DFT results

With r2SCAN+U+rVV10, we obtain for monoclinic Cr3Na2Cl8 (C2/m) an electron effective mass me* along the a direction of 12 m0 and an electron effective mass me* along the b direction of 13 m0.